First-principles data

DFT-HSE06 predicts that CaCrP2O7 (P-1) has a theoretical minimum direct energy gap of 4.51 eV.
DFT-r2SCAN gives YNi5Sb3 (Cmcm) a cell volume per atom of 17 Å³ per atom.
r2SCAN shifted to the HSE06 gap+SOC gives Tl2Mg(SO4)2·6H2O (P21/c) a refractive index n (λ → ∞) of 1.63, an optical permittivity ε_opt of 2.65, a 589 nm refractive index of 1.65, a long-wavelength Δn of 0.012, a birefringence value (Δn) at λ = 589 nm of 0.012 and a reciprocal dispersive power of 45. In the lab, it shows a refractive index of 1.5836 (at 589 nm, middle principal value) and a size of the birefringence of 0.0244 (monoclinic Tutton's salt, single crystal, at 589 nm).
DFT-r2SCAN predicts that pyrite FeS2 (Pa-3) has a ratio of bulk modulus to shear modulus of 1.07, a longitudinal acoustic velocity of 8.31 km s⁻¹, a transverse speed of sound of 5.35 km s⁻¹, a v_m of 5.88 km s⁻¹, a Debye temp. of 742 K and a glass limit of κ_lat of 1.9 W m⁻¹ K⁻¹. Experiment gives it a longitudinal speed of sound of 8000 m/s (pyrite, average P-wave velocity of mineral), a transverse speed of sound of 5.45 km/s (pyrite) and a Debye temperature of 620 K (calorimetric, high-temperature value from specific heat).
r2SCAN+rVV10 predicts that La2MgAlTe5 (Cmc21) has a D(E_F) with spin-orbit interaction of 0.25 per eV per atom.
r2SCAN+rVV10 predicts that PbEu2SnTe4 (P4/mmm) has an occupied Te 5p band center relative to the valence band maximum of -3.07 eV.
DFT-r2SCAN gives CsAuO2 (Cmcm) a hole effective mass along the c axis of 0.91 m₀, a hole effective mass along a of 6.7 m₀ and a m_h* along b of 27 m₀.
r2SCAN+rVV10 predicts that CH3O4PZn (R-3) has an elastic tensor component C11 of 80.7 GPa, an elastic tensor component C12 of 27.5 GPa, an elastic tensor component C13 of 20.8 GPa, an elastic tensor component C33 of 74.7 GPa, an elastic tensor component C44 of 32.4 GPa and an elastic tensor component C14 of 6.7 GPa.
r2SCAN+rVV10 gives LuFeBr (P-3m1) a Fe–Fe nearest-neighbor distance of 2.19 Å, a d_NN(Lu–Br) of 2.88 Å and a d_NN(Lu–Fe) of 2.88 Å.
DFT-r2SCAN predicts that Mg4IrPt3 (P4/mmm) has a D(E_F) with spin-orbit interaction of 0.31 per eV per atom and a spin-orbit-corrected cohesive energy E_coh of 4.31 eV atom⁻¹.
DFT-r2SCAN predicts that Yb3Pt2Ga9 (Immm) has a ΔE_f of -0.7 eV atom⁻¹.
DFT-r2SCAN gives KRhHF6 (P1) a magnetisation μ_0M of 0.096 T.
DFT-r2SCAN predicts that CaInAl (P-6m2) has a bandwidth of hyperbolic dispersion of 0.34 eV and a mean ε2 over 800–2500 nm (interband only, no Drude term) of 11.
DFT-r2SCAN gives Cu2PdSi (I-4m2) an interband contribution to ε_2 at 3 eV of 9.3 and an interband contribution to ε_2 at 5 eV of 7.5.
r2SCAN shifted to the HSE06 gap gives Th3PuO8 (R-3m) a theoretical absorption onset energy minus bandgap of 0.45 eV, an optical absorption edge at 10 μm⁻¹ (direct transitions only) of 3.47 eV, an absorption coefficient at 589 nm from direct transitions of 0.00 per μm and an ideal solar cell efficiency η (thickness L = 0.5 μm, direct absorption) of 3.9 %.
DFT-r2SCAN gives Y2Zr3Rh2 (C2/m) an Y 4d contribution to N(E_F) in states per eV per Y atom of 1.08, a Zr 4d contribution to N(E_F) in states per eV per Zr atom of 1.00 and a Rh 4d contribution to N(E_F) in states per eV per Rh atom of 0.26.